| Formula | Symmetry | Case | Functional | Remark | Result |
|---|---|---|---|---|---|
| PbP | P-3m1 | - | revTPSS | doubtful: it includes the strain energy of another functional's geometry | formation energy from the elements 0.2 eV/atom |
| Ge1 La2 Pt2 Si1 | Pmm2 | 2 + 2 superlattice | r2SCAN meta-GGA | - | volume 23 Å3/atom |
| TiTaC | Cmmm | - | DFT (PBE) | - | volume 14 Å3/atom |
| AlGaCO | R3m | 2 + 2 superlattice | r2SCAN meta-GGA | doubtful: it includes the strain energy of another functional's geometry | formation energy from the elements -0.9 eV/atom |
| Hf1 S2 Se1 Te1 Zr1 | P3m1 | 2 + 2 superlattice | PBE+D3(BJ) | - | average DOS within approximately ±0.4 eV of the Fermi level 0.178 states/eV per atom |
| HfZrV2Si2Ge2 | Pmm2 | 1 + 1 superlattice | MACE-MPA-0 (machine-learned potential) | doubtful: it relaxed to a cell whose proportions differ from the given one's by over 8% | bulk modulus K 112 GPa |
| Mo1 Nb1 S2 Se2 | P-6m2 | 2 + 2 superlattice | WC | - | calculated energy gap 0.0 eV |
| Ge1 O2 Zn1 | P4mm | - | rev-vdW-DF2 | - | volume 15 Å3/atom |
| S2 Zr1 | - | 2D slab, two layers, parallel, S over Zr | HSEsol | - | calculated energy gap 1.7 eV |
| C2 Si1 W1 | P6<sub>3</sub>mc | - | PET-OMat-S (machine-learned potential) | - | bulk modulus K 216 GPa |
| Pb2GeSn | P3m1 | - | r2SCAN meta-GGA | - | formation energy from the elements 0.2 eV/atom |
| Ge1 Si7 Ta2 W2 | Imm2 | 1 + 1 superlattice | DFT (PBE) | doubtful: it includes the strain energy of another functional's geometry | formation energy from the elements -0.3 eV/atom |